Computed values

r²SCAN run on barium hafnium oxide (Ba₄Hf₃O₁₀) in I4/mmm finished: formation energy per atom = -3.58 eV per atom
r²SCAN run on Y₂MnCo₂ intermetallic in Immm finished: average energy of a set of vacancies = 1.55 eV